formula, case, functional, remark, "energy of removal at the most favourable site found, using surface ligands where any are needed [eV]"
"diamond(111), with one H on each top C atom, after adsorbing 18.3 O per nm²", "removal of one surface atom as C(g), 0.88 nm² cell", HSE06//r2SCAN+rVV10, not checked against measurements; an upper bound, 12.77